{"compound": "trigonal silver dicyanamide (AgC2N3)", "method": "WC", "theoretical bandgap [eV]": 3.2}
{"compound": "CaSe3", "space_group": "Cmcm", "method": "PET-OMat-S+D3(BJ) (machine-learned potential)", "remark": "doubtful: it relaxed to a cell whose proportions differ from the given one's by over 8%", "formation energy [eV/atom]": -0.8}
{"compound": "LaWO4", "space_group": "Cmmm, no. 65", "method": "r2SCAN", "remark": "without LO-TO splitting", "highest-frequency Γ mode without LO–TO splitting [cm-1]": 801}
{"compound": "MgNb2Ru3", "space_group": "P4/mmm, no. 123", "method": "PBEsol", "elastic stiffness c44 [GPa]": 82.38, "Poisson's ratio νH in the Hill approximation": 0.283, "longitudinal wave speed cL in a polycrystal [km s⁻¹]": 5.766, "polycrystalline shear wave velocity [km s⁻¹]": 3.172, "θD^el [K]": 423.4}
{"compound": "RbCu3O2", "space_group": "P-3m1, no. 164", "method": "MACE-MPA-0 (machine-learned potential)", "cell volume per atom [Å³/atom]": 20}
{"compound": "BeMg3SeTeS2", "space_group": "Cm, no. 8", "method": "PBEsol", "average electron effective mass [mₑ]": 0.25}
{"compound": "Hf2PdN", "space_group": "R-3m", "method": "PBEsol", "elastic stiffness c13 [GPa]": 123.8, "elastic stiffness c33 [GPa]": 362.7, "elastic stiffness c44 [GPa]": 62.90, "Drude plasma energy ħω_p averaged over directions [eV]": 4.340, "bare in-plane plasma frequency ωp,ab [eV]": 4.896, "ωp ∥ c [eV]": 2.929}
{"compound": "Sr3La2O5Te", "space_group": "P4/mmm", "method": "evGW0@PBEsol", "energy at which optical absorption first reaches 10 per micrometre [eV]": 4.127, "reflectivity R(λ = 589 nm) [%]": 13.62, "589 nm refractive index": 2.170, "589 nm extinction coefficient": 0.001, "193 nm refractive index": 2.385, "193 nm extinction coefficient": 1.480}
{"compound": "Zn6S3Se2Te", "space_group": "R3m, no. 160", "method": "AM05", "theoretical lowest direct band-gap energy E_dir [eV]": 0.301}
{"compound": "NaSbO2", "space_group": "C2/c, no. 15", "method": "PBEsol", "remark": "doubtful: it relaxed to a cell whose proportions differ from the given one's by over 8%", "lowest zone-center optical phonon frequency (negative if imaginary) [cm-1]": 69.65, "ε∞ (isotropic average)": 4.683, "zero-frequency electronic refractive index (directional average)": 2.164}
{"compound": "Sr2CuAg", "space_group": "P4/mmm, no. 123", "method": "PBEsol", "(ρλ)_avg over directions [10⁻¹⁶ Ω m²]": 11.12, "resistivity–mean free path product in the basal plane [10⁻¹⁶ Ω m²]": 11.11, "ρ × λ parallel to the c axis [10⁻¹⁶ Ω m²]": 11.14, "Poisson's ratio νH in the Hill approximation": 0.274, "longitudinal wave speed cL in a polycrystal [km s⁻¹]": 3.269, "polycrystalline shear wave velocity [km s⁻¹]": 1.825}
{"compound": "RhRuAl2", "space_group": "Fm-3m, no. 225", "method": "PBEsol", "elastic stiffness c44 [GPa]": 128.4, "Poisson's ratio νH in the Hill approximation": 0.253, "longitudinal wave speed cL in a polycrystal [km s⁻¹]": 6.912, "polycrystalline shear wave velocity [km s⁻¹]": 3.975, "θD^el [K]": 557.5}
{"compound": "GaRhF6", "space_group": "R-3, no. 148", "method": "r²SCAN0", "cell volume per atom [Å³/atom]": 12}
{"compound": "Cu5InF8", "space_group": "I-4, no. 82", "method": "mTASK", "theoretical lowest direct band-gap energy E_dir [eV]": 0.513}
{"compound": "wolframite-type MgMoO4", "system": "(001)-plane biaxial strain: -3.6%", "experimental value": "unstrained MgMoO4 (C2/m): static permittivity 7.07 (ceramic, at microwave frequency)", "method": "r2SCAN", "static k value": 16}
{"compound": "SrSnSSe", "space_group": "P4/mmm, no. 123", "method": "WC", "formation energy [eV/atom]": -1.3}
{"compound": "α-CO", "method": "HSE06+D3", "theoretical lowest direct band-gap energy E_dir [eV]": 8.044}
{"compound": "MgIr3", "space_group": "Imm2, no. 44", "method": "r2SCAN", "cell parameter a [Å]": 2.749, "unit cell dimension b [Å]": 8.801, "lattice parameter c [Å]": 4.757, "ρ [g cm⁻³]": 17.34, "average nearest-neighbour interatomic distance [Å]": 2.661, "minimum first-shell distance around Ir [Å]": 2.653}
{"compound": "PbCd5Se6", "space_group": "R3, no. 146", "method": "SevenNet-0 (machine-learned potential)", "remark": "without LO-TO splitting", "highest-frequency Γ mode without LO–TO splitting [cm-1]": 169}
{"compound": "wolframite-type ScNbO4", "space_group": "P2/c", "method": "r2SCAN", "ρ [g cm⁻³]": 4.781, "average nearest-neighbour interatomic distance [Å]": 1.944, "cell parameter a [Å]": 4.828, "unit cell dimension b [Å]": 5.695, "lattice parameter c [Å]": 5.101, "conventional unit-cell parameter β [deg]": 91.13}
{"compound": "BaLaAu4", "space_group": "Cmmm, no. 65", "method": "PET-OMat-S (machine-learned potential)", "cell volume per atom [Å³/atom]": 27}
{"compound": "LuIrF6", "space_group": "R-3", "method": "B3LYP+SOC", "cell volume per atom [Å³/atom]": 18}
{"compound": "YCuOSe", "space_group": "P4/nmm, no. 129", "system": "under 5 GPa", "method": "WC", "cell volume per atom [Å³/atom]": 15}
{"compound": "Li2CdSnTeSe3", "space_group": "Cm, no. 8", "method": "HSE06", "cell volume per atom [Å³/atom]": 28}